Simulation summary

Bis(ethylcyclopentadienyl)manganese adsorbed on bare Ru(0001) (1.01 nm² cell) was studied in r2SCAN+rVV10 (remark: crowded by its periodic images; the adsorbed molecule has a nearly broken bond), where its d(Mn_ads–Ru_surf), shortest equals 2.42 Å, its d(C_ads–Ru_surf), shortest equals 2.24 Å, its maximum relative elongation of the molecule's Mn–C bonds on adsorption equals 64 % and its Bader charge of the adsorbate equals -0.20 e.